At the r2SCAN+D3(BJ) level, trigonal Ti2ZrS4Se2 in P3m1, No. 156 (under biaxial strain of +1% in the (0001) plane) (remark: without LO-TO splitting) shows a highest zone-center phonon frequency of 355 cm-1. According to DFT (r2SCAN), monoclinic PbCdSn2Se4 in P2/m, No. 10 has a mean distance from the Se site to its 6 nearest neighbours of 2.993 Å. According to DFT (PBEsol), monoclinic CdZn3W4O16 in P2, No. 3 has a lowest optical phonon at the zone centre (negative if imaginary) of 69.17 cm⁻¹, a mean electronic relative permittivity of 5.327 and a long-wavelength refractive index (mean over directions) of 2.308. According to MACE-MPA-0 (machine-learned potential), rhombohedral Na2ScO6Br in R-3, No. 148 has an elastic constant C44 of 48.36 GPa, a Poisson's ratio (Hill average) of 0.298, a longitudinal speed of sound in a polycrystal of 6.706 km/s, a transverse speed of sound in a polycrystal of 3.597 km/s and an elastic Debye temperature of 528.2 K. According to HSE12, cubic Ta2MnRu in Fm-3m, No. 225 has a volume of 14.9 Å³/atom. At the MACE-MPA-0 (machine-learned potential) level, Y2CuAgSe4 in Cm shows a transverse speed of sound in a polycrystal of 1.882 km/s and an elastic Debye temperature of 213.1 K. According to rMS-RPBEl, cubic Ti2MnRu in Fm-3m, No. 225 has a volume of 13.9 Å³/atom. At the MACE-MPA-0+D3(BJ) (machine-learned potential) level, monoclinic ScSBr in C2/m, No. 12 shows a formation energy of -1.92 eV/atom. At the HISS level, monoclinic CaEuSn4 in P2/m, No. 10 (remark: doubtful: it relaxed to a cell whose proportions differ from the given one's by over 8%) shows a density of states within about 0.4 eV of the Fermi level of 0.099 states/eV per atom, a spin polarisation near the Fermi level of 14.70 %, a largest spin moment on one atom of 7.011 μB and an energy of mixing from CaSn2 and EuSn2 in the P-3m1 structure of -0.990 meV/atom. At the B3LYP level, CSe2 in R-3c shows a theoretical band gap of 3.35 eV. At the DFT (PBEsol) level, monoclinic MnRuBi4 in P2/m, No. 10 (remark: not the ground state) shows a mean distance from the Bi site to its 4 nearest neighbours of 2.818 Å. At the HISS level, orthorhombic WSe3 in Imma, No. 74 shows a density of states within about 0.4 eV of the Fermi level of 0.444 states/eV per atom and a highest zone-centre vibration of the computed cell of 305.4 cm⁻¹.